Q: What does DFT (PBE) give for the magnesium manganese telluride MgMn<sub>2</sub>Te<sub>3</sub> (P-3m1, No. 164) (using the CdMn<sub>2</sub>Te<sub>3</sub> cell parameters)?
A: The mean nearest-neighbour (NN) spacing is 2.938 Å and the average nearest-neighbor distance at the 8-coordinate Mg site is 3.108 Å.

Task: estimate the DFT (PBEsol) result for ordered Zn<sub>0.5</sub>Cd<sub>0.5</sub>Ga<sub>2</sub>O<sub>4</sub> (F-43m, No. 216) (-4.5% (001) biaxial strain, out-of-plane dimension fixed).
Answer: mean nearest-neighbour (NN) spacing 1.940 Å, shortest Zn–X distance (X in the first shell) 1.941 Å and maximum first-shell bond length around zinc 1.941 Å

Task: estimate the DFT (PBEsol) result for the titanium tantalum carbide TiTaC<sub>2</sub> (R-3m, No. 166) (using the ScTaC<sub>2</sub> cell parameters).
Answer: mean nearest-neighbour (NN) spacing 2.254 Å and average nearest-neighbor distance at the 6-coordinate Ti site 2.253 Å

Task: estimate the DFT (PBE) result for chalcopyrite copper gallium diselenide (I-42d, No. 122) (+3% (001) biaxial strain, out-of-plane dimension fixed).
Answer: mean nearest-neighbour (NN) spacing 2.493 Å, shortest Ga–X distance (X in the first shell) 2.514 Å and maximum first-shell bond length around gallium 2.514 Å

Task: estimate the DFT (PBEsol) result for disilicon dinitride oxide (Si<sub>2</sub>N<sub>2</sub>O) (Cmc2<sub>1</sub>, No. 36) (-4.5% (010) biaxial strain, out-of-plane dimension fixed).
Answer: mean nearest-neighbour (NN) spacing 1.652 Å, shortest O–X distance (X in the first shell) 1.620 Å and maximum first-shell bond length around oxygen 1.620 Å

Task: estimate the DFT-LDA result for TlSe-type thallium indium ditelluride (+2% (110) biaxial strain, out-of-plane dimension fixed).
Answer: mean nearest-neighbour (NN) spacing 2.993 Å, shortest Te–X distance (X in the first shell) 2.814 Å and maximum first-shell bond length around tellurium 2.818 Å

Q: What does PBE+D3(BJ) give for NbSnSe<sub>2</sub>Te<sub>2</sub> (P2/m, No. 10) (-4.5% (001) biaxial strain, out-of-plane dimension fixed)?
A: The mean nearest-neighbour (NN) spacing is 2.661 Å, the shortest Te–X distance (X in the first shell) is 2.767 Å and the maximum first-shell bond length around tellurium is 2.946 Å.

Q: What does DFT (PBEsol) give for Zn<sub>2</sub>HfGeO<sub>6</sub> (R3, No. 146) (using the Zn<sub>2</sub>HfSnO<sub>6</sub> cell parameters)?
A: The mean nearest-neighbour (NN) spacing is 1.983 Å and the average nearest-neighbor distance at the 6-coordinate Ge site is 1.956 Å.

Task: estimate the DFT (PBEsol) result for a sheet of gallium telluride (GaTe) (biaxially strained in plane by +3%).
Answer: mean nearest-neighbour (NN) spacing 2.571 Å, distance between the outermost atomic planes 4.876 Å, shortest Ga–X distance (X in the first shell) 2.443 Å and maximum first-shell bond length around gallium 2.699 Å

Q: What does DFT (PBE) give for ordered Cd<sub>0.5</sub>Zn<sub>0.5</sub>Te (P-4m2, No. 115) (uniaxial [001] strain of +1.6%, laterally clamped)?
A: The mean nearest-neighbour (NN) spacing is 2.750 Å, the shortest Zn–X distance (X in the first shell) is 2.712 Å and the maximum first-shell bond length around zinc is 2.712 Å.

Task: estimate the DFT (r2SCAN) result for Sb<sub>2</sub>AlP<sub>2</sub>As (P3m1, No. 156) (using the In<sub>2</sub>AlP<sub>2</sub>As cell parameters).
Answer: mean nearest-neighbour (NN) spacing 2.480 Å and average nearest-neighbor distance at the 4-coordinate Sb site 2.646 Å

Task: estimate the DFT (r2SCAN) result for ordered In<sub>0.8</sub>Ga<sub>0.2</sub>Sb (Imm2, No. 44) (uniaxial [001] strain of +2.4%, laterally clamped).
Answer: mean nearest-neighbour (NN) spacing 2.789 Å, shortest Ga–X distance (X in the first shell) 2.688 Å and maximum first-shell bond length around gallium 2.741 Å

Q: What does DFT (r2SCAN) give for the lanthanum yttrium aluminum oxide LaY<sub>5</sub>Al<sub>2</sub>O<sub>12</sub> (Cm, No. 8) (+3.38% shear deformation between [001] and [010])?
A: The mean nearest-neighbour (NN) spacing is 1.993 Å, the shortest Al–X distance (X in the first shell) is 1.760 Å and the maximum first-shell bond length around aluminum is 1.782 Å.

Task: estimate the PBE+D3(BJ) result for zirconium diselenide (ZrSe<sub>2</sub>) (P-3m1, No. 164) (uniaxial [1-100] strain of +2%, laterally clamped).
Answer: mean nearest-neighbour (NN) spacing 2.685 Å, shortest Se–X distance (X in the first shell) 2.685 Å and maximum first-shell bond length around selenium 2.699 Å

Q: What does PBE+D3(BJ) give for WTaS2Se2 (P-6m2) (+2.25% shear strain between [11-20] and [0001])?
A: The mean nearest-neighbour (NN) spacing is 2.501 Å, the shortest S–X distance (X in the first shell) is 2.435 Å and the maximum first-shell bond length around sulfur is 2.437 Å.

Q: What does rev-vdW-DF2 give for W<sub>2</sub>NCl<sub>8</sub> (P-1, No. 2) (+2% (001) biaxial strain, out-of-plane dimension fixed)?
A: The mean nearest-neighbour (NN) spacing is 2.193 Å, the shortest Cl–X distance (X in the first shell) is 2.275 Å and the maximum first-shell bond length around chlorine is 2.648 Å.